Computed values

With r2SCAN meta-GGA, we obtain for an In atom (bonded to 5 O; 3.77 Å from the defect) at interstitial H (charge +1; as a hydroxyl; nearest metals In at 2.5 Å, Ga at 2.6 Å, Ga at 2.7 Å, Zn at 2.7 Å and In at 3.0 Å) in InGaZnO₄ in the amorphous phase (remark: not checked against measurements; a learned potential made the glass; without the cell's charged background, about 0.2 eV higher per unit of positive charge; with the core hole its sign may differ) an initial-state In 1s core-level binding energy shift relative to the In average in the defect-free film of 0.15 eV and an initial-state In 1s core-level binding energy shift relative to the same atom in the defect-free structure of 0.21 eV.
Calculations on an In atom (bonded to 4 O; 3.46 Å from the defect) at an O vacancy (charge 0; the missing O was bonded to 4 In; nearest metals In at 2.0 Å, In at 2.1 Å, In at 2.3 Å, In at 2.4 Å and In at 3.5 Å) in indium zinc oxide (amorphous, 5 In per 1 Zn) with r2SCAN meta-GGA (remark: not checked against measurements; a learned potential made the glass; it may ionize in a larger cell; with the core hole its sign may differ) yield an initial-state In 1s core-level binding energy shift relative to the In average in the defect-free film of 0.48 eV and an initial-state In 1s core-level binding energy shift relative to the same atom in the defect-free structure of 0.09 eV.
With r2SCAN meta-GGA, we obtain for an In atom (bonded to 5 O; 3.88 Å from the defect) at an O vacancy (charge +2; the missing O was bonded to 4 In; nearest metals In at 2.1 Å, In at 2.2 Å, In at 2.9 Å, In at 3.0 Å and In at 3.9 Å) in In₂O₃ in the amorphous phase (remark: not checked against measurements; a learned potential made the glass; without the cell's charged background, about 0.2 eV higher per unit of positive charge; with the core hole its sign may differ) an initial-state In 1s core-level binding energy shift relative to the In average in the defect-free film of 0.20 eV and an initial-state In 1s core-level binding energy shift relative to the same atom in the defect-free structure of -0.01 eV.
With r2SCAN meta-GGA, we obtain for an In atom (bonded to 6 O; 3.84 Å from the defect) at an O vacancy holding one H (charge -1; as H on metal; the missing O was bonded to 3 In; nearest metals Ga at 1.6 Å, In at 2.1 Å, In at 2.1 Å, In at 2.2 Å and In at 3.9 Å) in amorphous InGaZnO_x (In/Ga/Zn molar ratio 10/1/1) (remark: not checked against measurements; a learned potential made the glass; it may ionize in a larger cell; metals trap two of the electrons, and in HSE06 such forms are almost never as stable as charge +1; without the cell's charged background, about 0.2 eV higher per unit of positive charge; with the core hole its sign may differ) an initial-state In 1s core-level binding energy shift relative to the In average in the defect-free film of -0.04 eV and an initial-state In 1s core-level binding energy shift relative to the same atom in the defect-free structure of -0.06 eV.
Calculations on an In atom (bonded to 6 O; 3.95 Å from the defect) at interstitial H (charge -1; as a hydroxyl; nearest metals Ga at 2.3 Å, In at 2.7 Å, In at 2.7 Å, Zn at 3.1 Å and In at 3.2 Å) in amorphous In-Ga-Zn oxide (In:Ga:Zn = 3:1:2) with r2SCAN meta-GGA (remark: not checked against measurements; a learned potential made the glass; metals trap two of the electrons, and in HSE06 such forms are almost never as stable as charge +1; includes a lasting rearrangement of the glass; without the cell's charged background, about 0.2 eV higher per unit of positive charge; with the core hole its sign may differ) yield an initial-state In 1s core-level binding energy shift relative to the In average in the defect-free film of -0.07 eV and an initial-state In 1s core-level binding energy shift relative to the same atom in the defect-free structure of -0.04 eV.
Calculations on an In atom (bonded to 5 O; 3.30 Å from the defect) at interstitial H (charge -1; as H on metal; nearest metals Zn at 1.7 Å, Zn at 1.7 Å, In at 2.5 Å, Ga at 3.0 Å and Zn at 3.2 Å) in amorphous InGaZnO_x (In/Ga/Zn molar ratio 2/1/1) with r2SCAN meta-GGA (remark: not checked against measurements; a learned potential made the glass; usually not the lowest form at this charge; without the cell's charged background, about 0.2 eV higher per unit of positive charge; with the core hole its sign may differ) yield an initial-state In 1s core-level binding energy shift relative to the In average in the defect-free film of 0.00 eV and an initial-state In 1s core-level binding energy shift relative to the same atom in the defect-free structure of 0.03 eV.
Calculations on an In atom (neighbours O at 2.06, 2.26, 2.30, 2.37 and 2.40 Å; H at 1.73 Å; nearest metal Ga at 2.94 Å; 1.73 Å from the defect) at an O vacancy holding one H (charge +1; as H on metal; the missing O was bonded to 4 In; nearest metals In at 2.1 Å, In at 2.2 Å, In at 2.3 Å, In at 3.0 Å and Ga at 3.3 Å) in amorphous In-Ga oxide (In:Ga = 3:1) with r2SCAN meta-GGA (remark: not checked against measurements; a learned potential made the glass; without the cell's charged background, about 0.2 eV higher per unit of positive charge; with the core hole its sign may differ) yield an initial-state In 1s core-level binding energy shift relative to the In average in the defect-free film of 0.64 eV and an initial-state In 1s core-level binding energy shift relative to the same atom in the defect-free structure of 0.50 eV.
With r2SCAN meta-GGA, we obtain for an In atom (bonded to 5 O; 2.85 Å from the defect) at an O vacancy holding one H (charge -1; as H on metal; the missing O was bonded to 3 In and 1 Ga; nearest metals Ga at 2.0 Å, In at 2.3 Å, In at 2.3 Å, In at 2.8 Å and Zn at 3.5 Å) in amorphous In-Ga-Zn oxide (In:Ga:Zn = 3:2:1) (remark: not checked against measurements; a learned potential made the glass; it may ionize in a larger cell; metals trap two of the electrons, and in HSE06 such forms are almost never as stable as charge +1; includes a lasting rearrangement of the glass; without the cell's charged background, about 0.2 eV higher per unit of positive charge; with the core hole its sign may differ) an initial-state In 1s core-level binding energy shift relative to the In average in the defect-free film of -0.02 eV and an initial-state In 1s core-level binding energy shift relative to the same atom in the defect-free structure of -0.22 eV.